Simulation summary

DFT-PBEsol gives diiridium phosphide (Fm-3m) (remark: not checked against measurements; the phonons aren't converged; the lattice has imaginary phonons at 295 K in one or more functionals) an electron-phonon coupling constant λ of 0.262, a transport electron-phonon coupling constant λ_tr of 0.228 and a logarithmic average phonon energy ω_log of 13.5 meV.